Simulation summary

Ga2BAs3 [P3m1], V_B^0 center, 24 atoms per supercell, pure elements as reference / rev-vdW-DF2 (remark: doubtful: it includes the strain energy of another functional's geometry) / formation energy: 0.18 eV
CoNiSi4 [R-3m], (11-20) surface, 5.6 Å film / DFT (PBE) / work function: 4.71 eV
ZrTiNbN3 [Imm2], (010) surface, 4.4 Å film / PET-MAD-S 1.6 (machine-learned potential) / surface energy: 1.26 J/m²
ferroelectric lithium tantalate [R3c] / DFT (r2SCAN) / elastic constant C44: 95.65 GPa / Poisson's ratio (Hill average): 0.218 / longitudinal speed of sound in a polycrystal: 5.882 km/s / transverse speed of sound in a polycrystal: 3.532 km/s / elastic Debye temperature: 531.0 K [observed: C44 = 94 GPa (single crystal, 298 K), Poisson's ratio = 0.207 (trigonal, 298 K, Hill average of measured adiabatic single-crystal elastic constants), longitudinal speed of sound = 6.19 km/s (acoustic velocity for backward Brillouin scattering), transverse speed of sound = 3.514 km/s (trigonal, 298 K, Hill average of measured adiabatic single-crystal elastic constants), Debye temperature = 452 K (diffraction, tantalum-rich crystal, X-ray Debye-Waller factor)]
HfTaSe4 (hafnium tantalum selenide) [P2/m], nanosheet, thickness of 3 layers / r2SCAN+rVV10 / density of states within about 0.2 eV of the Fermi level: 0.350 states/eV per atom
Co3NiSi4 (cobalt nickel silicide) [R3], Mn_Ni center, substitution level 1/4 / DFT (PBE) / density of states within about 0.4 eV of the Fermi level: 0.364 states/eV per atom
ordered ZnTe0.5Se0.5 [Pmc21] / DFT (PBEsol) / volume: 25.1 Å³ per atom
aluminum nitride, V_Al^0 center in a sheet, 32 atoms/cell / PBE+D3(BJ) / ionization potential: 5.08 eV
lithium orthothioborate [Pnma], Ge_B center, substitution level 1/4 / DFT-LDA / net spin moment of the cell: 1 μB / largest spin moment on one atom: 0.156 μB
CaMg2I6 (calcium magnesium iodide), V_Mg^0 center in a sheet, 27 atoms per supercell, pure elements as reference / DFT (PBEsol) / formation energy: 4.61 eV
ordered Al0.125Ga0.875As0.5Sb0.5 [P3m1] / DFT (PBEsol) / volume: 25.7 Å³ per atom
CoAl [R-3m], (10-10) surface, 4.6 Å film / revPBE / work function: 3.98 eV
MgZr2O5 (magnesium zirconium oxide) [Cmcm] / HSE06@PBE / calculated band gap: 6.44 eV
CrNbSe4 (chromium niobium selenide) [Pmn21] / hybrid DFT (HSE06) / calculated band gap: 0.00 eV
ordered CdS0.5Se0.5 [Pmc21], (010) face, 21.9 Å thin film / HSE06@PBE / calculated smallest direct gap: 1.794 eV
TaMoS4 [P-6m2], As substituting for S (next to 3 Mo), 1 in 36 / PBE+D3(BJ) / lattice constant a: 3.234 Å / lattice constant c: 11.97 Å / mean distance from the doped site to its 3 nearest neighbours: 2.551 Å / change in volume per atom: -0.015 %
ferroelectric orthorhombic zirconia, (100) face, 10.6 Å thin film / hybrid DFT (HSE06) (remark: doubtful: the cells may differ in a second way, such as a distortion that only some of them made, so their differences needn't come from the stated change) / calculated band gap: 5.26 eV [observed: ZrO2 (phase not stated): band gap = 5.8 eV (gate oxide)]
silver diphosphide [P21/c], Ge_P center (5-fold site), substitution level 1/16 / DFT (PBEsol) / lattice constant a: 6.289 Å / lattice constant b: 4.992 Å / lattice constant c: 7.735 Å / mean distance from the doped site to its 5 nearest neighbours: 2.471 Å / change in volume per atom: 0.334 %
CoNiGeSi [Pmm2], (110) face, 6.7 Å thin film / DFT (r2SCAN) / mean distance to the nearest neighbour: 2.316 Å / distance between the film's outermost nuclei: 4.691 Å / shortest distance between two atoms: 2.204 Å
ordered W0.75Mo0.25Se2 [P-6m2], V_Se^0 center (site 1 of 4), 36 atoms/cell / HSE06@PBE / calculated widest gap near the Fermi level: 1.206 eV / calculated gap between filled and empty levels: 1.206 eV
Nb2AsP [Imm2], (100) surface, 10.0 Å film / DFT-LDA / density of states within about 0.2 eV of the Fermi level: 0.596 states/eV per atom
AuP2I [Pmma] / DFT (r2SCAN) (remark: doubtful: it includes the strain energy of another functional's geometry) / formation energy: 0.12 eV per atom
ordered In0.5Ga0.5N [Cm], (010) face, 5.0 Å thin film / DFT (PBEsol) / mean distance to the nearest neighbour: 1.947 Å / distance between the film's outermost nuclei: 3.616 Å / shortest distance between two atoms: 1.856 Å
ordered In0.6Al0.4P [Imm2] / PET-MAD-S 1.6 (machine-learned potential) / formation energy: -0.51 eV per atom